Calculated properties

| Formula | Symmetry | Case | Functional | Remark | Result |
|---|---|---|---|---|---|
| the reaction AlH(CH3)2* + TiF4* → AlH(CH3)2F* + TiF3* on Al-terminated γ-TiAl(110) | - | - | rev-vdW-DF2 | - | transition-state Ti–F bond length for the bond being broken 2.33 Å; aluminum-fluorine distance in the activated complex (bond being formed) 2.03 Å; absolute value of the transition-state imaginary frequency, frozen slab 66 1/cm; net Bader charge on the adsorbate in the activated complex -2.34 e; ΔZPE‡ (forward) 0.01 eV |
| isolated W adatom on one Rh layer pseudomorphic with Ru(0001) | - | - | r2SCAN+rVV10 | not checked against measurements; the added element's arrangement is assumed | minimum activation energy for surface diffusion by hopping 0.580 eV |
| Hf0.5Zr0.5O2:Y (Pca2₁, 6.25% cation-site substitution, 1.56% of O sites vacant for charge balance) | - | (111) film at -2% biaxial strain, one quasi-random Hf15Zr15Y2O63 cell, uniform polarization reversal through the tetragonal structure | r2SCAN+rVV10 | - | volume per cation site at the transition state 33.37 Å^3; theoretical electronic band gap (at the transition state) 4.2 eV |
| amorphous TiO2 surface bearing 4.1 OH groups per nm² | - | reaction Ru(tmm)(CO)3 → Ru(tmm)(CO)2* + CO (Ru(tmm)(CO)3 = tricarbonyl(trimethylenemethane)ruthenium) at a full inhibitor layer of trimethoxy(propyl)silane (bound by Si(nPr)(OMe)3 + H* → SiC5H13O2* + CH4O; 2.0 per nm²), 1.46 nm² cell, gas at 10 Pa | transition-state theory on optB88-vdW//r2SCAN+rVV10 | not checked against measurements; one patch of a glass that a learned potential made; with estimated vibrations | log10 of net reaction events per site per second at 150 °C, disregarding competing reactions -12.5; log10 of net reaction events per site per second at 250 °C, disregarding competing reactions -10.3; log10 of net reaction events per site per second at 350 °C, disregarding competing reactions -8.8 |
| ZrHfO4 | No. 7 | fluorine on the oxygen site adjacent to a hydrogen interstitial defect (F_O–H_i), polar orthorhombic phase, Hf and Zr in alternate (001) planes, charge -1, spin 1/2, on the O site with 1 Hf and 2 Zr at a mean 2.11 Å, about C1 symmetry, nucleus: O with 2 Hf at 2.04 to 2.08 Å, 1 Zr at 2.17 Å and 1 H at 2.32 Å, 3.38 Å from the atom with the most spin | DFT-HSE06 | this charge is never the stable one | ¹⁷O isotropic hyperfine coupling constant -12.5 MHz; ¹⁷O dipolar hyperfine coupling T (A∥ = a_iso + 2T) -4.87 MHz; ¹⁷O CQ 2.00 MHz; quadrupole asymmetry parameter 0.08; Voronoi spin population of the atom 0.049 electrons; integrated s spin density inside the atomic PAW sphere 0.001 electrons |
| gaseous MoF4 | - | - | ωB97M-V//PBE0-D3(BJ) | - | ground-state spin multiplicity 3 |
| V_O containing one H in amorphous In_4Ga_2Zn_3O_x | - | - | DFT-r2SCAN | a learned potential made the glass; not checked against measurements; the RPA puts such levels lower in energy; leaves out sites that trap nothing; some of its traps are shallow in r2SCAN, and may ionise in a larger cell | σ of ε(+1/-1) over sites 0.23 eV; SD of the (+1/-1) CTL over sites, with any downhill hop taken in both charge states 0.18 eV |
| pristine α-Al2O3(0001) | - | ordered monolayer of the thiol C12H10S (R-SH → RS* + H*, R = biphenyl-4-yl, H* on a surface anion), 3.41 molecules per nm², 2 per cell | r2SCAN+rVV10 on rev-vdW-DF2 geometries | not checked against measurements | grafting energy per molecule from the vapour onto the ungrafted surface (favourable when negative) -2.08 eV |
| periclase (MgO) | - | lithium on the magnesium site (Li_Mg) | DFT-HSE06 | not checked against measurements | zero-phonon line for electron capture in charge state 0 6.15 eV; lattice relaxation energy for electron capture by the 0 charge state 1.06 eV; mean phonon energy of the q → q − 1 electron-capture transition with q = 0 68 meV; Huang–Rhys factor (lower bound) for electron capture in the 0 charge state 15.4; classical NMP barrier (e⁻ capture, initial charge state 0) 6.15 eV; PL band maximum ħω_max for radiative capture of a CBM electron in charge state 0 5.10 eV |
| O(ads) on Mo(110) predosed with Cl to 5.3 atoms per nm² | - | 1.12 nm² cell | rev-vdW-DF2 | this method missed its lab check on clean surfaces | formation energy ΔEf with respect to gaseous H2O and H2 -1.44 eV; ΔΔE_ads vs. clean surface (positive = weaker binding) 0.38 eV |
| Cu (fcc)/PdAl (B20) interface in the (111)/(001) orientation | - | listed from the bottom up, matched at 17:4 surface cells, strained by up to 1.7%, each crystal's close-packed rows turned from the last one's by 5° | RPBE | the same calculation in r2SCAN missed its lab check; an idealized interface | Wad of the Cu/PdAl interface with Cu below 1.68 J/m^2 |
| TiN (100), bare | - | reaction [C4H9S]* + ZrCl4 → Cl* + [C4H9S]ZrCl3* at a full inhibitor layer of butanethiol (bound by BuSH → C4H9S* + ½ H2; 5.6 per nm²), less one molecule per cell,, 1.78 nm² cell, gas at 10 Pa | transition-state theory on r2SCAN+rVV10 | not checked against measurements; from a constrained structure, not a true saddle; its electronic state is in doubt; the reference layer relaxed to a lower form; with estimated vibrations | Ea(from adsorbed state, 250 °C) in the Arrhenius rate law 1.02 eV; log10 of the prefactor of the reaction from the adsorbed state in s⁻¹ at 250 °C 11.2; common logarithm of the forward reaction rate coefficient (per second, from the adsorbed state) at 250 °C 1.3 |
| clean Cu(111) | - | C atom (bonded to 3 H and N; one of 2 alike) of intact adsorbed Me2NNH2, coverage 1.14 per nm² | RPBE ΔSCF on r2SCAN+rVV10 geometries | its lab check passed, but had no case like this; the hole is probably overscreened in this small cell | C 1s BE (vs. EF, one-point calibration to experiment) 286.34 eV |
| diamond cubic Si | - | substitutional platinum impurity (Pt_Si), charge +1, 1 unpaired electron | DFT-HSE06 | rough, as its electronic state depends on the k-points | Pt self-force constant along the softest principal axis 12.4 eV/Å²; on-site force constant of Pt along the intermediate principal axis 12.4 eV/Å²; on-site spring constant k_max of platinum in the direction of greatest stiffness 14.6 eV/Å² |
| 3C-SiC | - | silicon vacancy (V_Si), 3C polytype, charge -1, spin 3/2, about Td symmetry, nucleus: Si with 4 C at 1.89 Å, 3.46 Å from the atom with the most spin, mean of 12 alike | r2SCAN on HSE06 geometries | the isotropic part lacks core polarization | isotropic ²⁹Si hyperfine parameter A_iso 0.47 MHz; axial component b of the ²⁹Si hyperfine tensor (A∥ = a + 2b) -0.16 MHz |
| B4 ZnO | - | migration of the fluorine interstitial, path: the lowest for long-range travel within one plane, charge -1 | DFT-PBEsol | not checked against measurements | diffusion barrier 0.63 eV |
| aqueous Si(OH)F2-F + H2O reaction (Si–F cleavage assisted by HF) | - | 3 further explicit waters, etchant at 1 mol/L, associative path | PBE0-D3(BJ)/SMD//B3LYP-D4 | this method missed its lab check; in ωB97M-V/SMD it lies below a neighboring minimum, so is no barrier from that side | Gibbs free energy of the first transition state (Si-O bond formation) relative to the separated reactants at 25 °C 33.2 kJ mol⁻¹; free energy of the hydrogen-transfer transition state TS2 with respect to the isolated reactants at 25 °C 10.9 kJ mol⁻¹ |
| Cl substituting for Sc at the Σ5 (310)[001] symmetric tilt grain boundary in L1_2-Al3Sc | - | one solute atom per 1.06 nm² | DFT-PBEsol | not checked against measurements | Rice-Wang ΔW_sep per solute, no solute migration to a better surface site after cleavage (< 0 embrittling) -2.41 eV |
| the gas-phase dissociative ionization e⁻ + Mo(CO)2(NH3) → Mo(CO)2 + NH3⁺ + 2 e⁻ | - | - | CCSD(T)//ωB97X-D3(BJ) | not checked against measurements; some of this molecule's thresholds have a large triples correction; a ground state's spin is unsure | thermodynamic threshold (T = 0 K) 11.52 eV |
| cristobalite-like GeSe2 | No. 122 | silicon on the selenium site (Si_Se) | DD-RSH-CAM | a further charge may be stable | maximum stable charge state 2 e; q_min (lowest stable charge state) -2 e |
| interstitial N2 molecule in a-InZnO with In:Zn = 1:2 | - | at a site beside a void where it rests at charge 0 as an N2 molecule, with N bonded to no metal, and N bonded to Zn at 2.29 Å, Fermi level at the conduction band minimum, against N2 gas | HISS | a learned potential made the glass; not checked against measurements; without dispersion; one site in one model | formation energy in charge state 0 2.67 eV |
| amorphous ternary oxide containing indium and zinc in a mole ratio of 1 to 1 | - | O atom (bonded to 4 In; 3.69 Å from the defect) at an O vacancy holding two H (charge 0; as two H on metals; the missing O was bonded to 3 In and 1 Zn; nearest metals Zn at 1.9 Å, In at 2.1 Å, In at 2.2 Å, In at 2.7 Å and Zn at 3.2 Å) | DFT-r2SCAN | such values missed their lab check; a learned potential made the glass | ¹⁷O quadrupolar coupling constant C_Q 5.96 MHz; η (EFG) 0.57 |
| B occupying Si sites at the coincidence-lattice interface of tetragonal MoSi2(110) against Ti-terminated TiN(111) | - | substituting on the most open Si site, one solute atom per 0.71 nm², matched at 4:9 surface cells, rotated by 0.1°, TiN strained by 0.9% and 0.6% | DFT-r2SCAN | not checked against measurements; an idealized interface, with no sites tried inside the TiN | solute segregation energy, referenced to a substitutional site in bulk MoSi2 (negative values favour segregation) -0.26 eV |
| CH3OH adsorbed on Ni(111) | - | - | detailed balance with unit sticking on optB88-vdW//rev-vdW-DF2 | the same calculation in rev-vdW-DF2 missed its lab check on binding energies | lg(k_des/s⁻¹) at T = 200 °C 9.8; lg(k_des/s⁻¹) at T = 300 °C 10.8; lg(k_des/s⁻¹) at T = 400 °C 11.5 |
| gas-phase dissociative ionization e⁻ + InMe(O2CH) → InMe + O2CH⁺ (rearranged) + 2 e⁻ | - | - | CCSD(T)//ωB97X-D3(BJ) | not checked against measurements | thermodynamic threshold (T = 0 K) 10.50 eV |
| bare Ru(0001) versus amorphous SiO2 with 4.1 OH per nm² | - | initial uptake of (1-ethyl-1,4-cyclohexadiene)(ethylbenzene)ruthenium after the inhibitor acetylacetone (enol) (100 Pa; a full layer wherever it stays), precursor at 10 Pa | transition-state theory on optB88-vdW//r2SCAN+rVV10 (no better than guessing on published processes) | r2SCAN+rVV10 missed its lab check on sticking probabilities; first steps on ideal surfaces, not a film's selectivity; one patch of a glass that a learned potential made; the reference surface relaxed to a lower form; the slab has a lower form; this approach missed its lab check on selectivity; uptake on Ru(0001) is rough; uptake on SiO2 is rough | log10 of the Ru(0001)/SiO2 uptake rate ratio at 150 °C -19.7 |
| unpassivated clean AlN(10-10) surface | - | reaction Ga(CH3)3(g) → Ga(CH3)2* + CH3* (dissociative adsorption; Ga(CH3)2 goes to the N atom and CH3 to the Al atom) at two bonded surface atoms (bare Al and bare N), 1.23 nm² cell | rev-vdW-DF2//r2SCAN+rVV10 | not checked against measurements | reaction energy ΔE, separated reactants → product -2.25 eV |
| slip-type basal fault I2 on (0001) in a random hcp Ru0.917Mo0.083 alloy | - | without segregation | RPBE on r2SCAN geometries | the same calculation in r2SCAN missed its lab check | SFE 556 mJ/m² |
| amorphous InGaZnO4 bearing 6.9 OH groups per square nanometer | - | C atom (bonded to 3 H and N; C-N 1.47 Å; one of 5 alike) of intact adsorbed ZrCp(NMe2)3, coverage 0.86 per nm² | r2SCAN ΔSCF on r2SCAN+rVV10 geometries | not checked against measurements; one small patch, and a learned potential made the glass; the surface is metastable, as it has a lower form; at best metastable, as a reacted form is lower | shift in C 1s binding energy from that of C bonded to 3 H and N in tris(dimethylamido)cyclopentadienylzirconium vapour -0.37 eV; initial-state part of the C 1s shift (relative to C bonded to 3 H and N in gaseous ZrCp(NMe2)3) 0.86 eV; final-state (screening) part of the C 1s shift (relative to C bonded to 3 H and N in gaseous ZrCp(NMe2)3) -1.23 eV |
| methyl-terminated OSG (SiCOH) with Me/Si ≈ 0.67 (Si27C18O45H54 cell) | - | reaction Si-O + H2S → Si-SH + H-O of one molecule with one Si-O bond, at one 1.62 Å bond picked as typical, with the attacked Si bonded to 3 O and 1 C, and the leaving O to 2 Si at an angle of 150° to the bond | r2SCAN+rVV10 | the glass is a bond-switching model | theoretical Eg(Γ) before the molecule arrives 6.13 eV; theoretical Γ-point band gap of the supercell in the pre-reaction complex 5.09 eV; theoretical Γ-point band gap of the cell at the transition state 4.81 eV; theoretical supercell band gap at Γ in the product state 5.47 eV |
| SiH3* on Si-terminated CoSi2(111) precovered by PF3* at 1.8 nm⁻² | - | 1.12 nm² cell | optB88-vdW//rev-vdW-DF2 | the same calculation in rev-vdW-DF2 missed its lab check on clean surfaces | formation energy ΔEf with respect to gaseous SiH4 and H2 -0.75 eV; ΔΔE_ads vs. clean surface (positive = weaker binding) 0.06 eV |
| gas-phase reaction Fe(CO)4(OH2) → Fe(CO)4 + H2O | - | - | CCSD(T)//PBE0-D3(BJ) | a ground state's spin is unsure; a large T1 diagnostic | bond dissociation energy at 298 K (as an enthalpy) 69.6 kJ mol⁻¹ |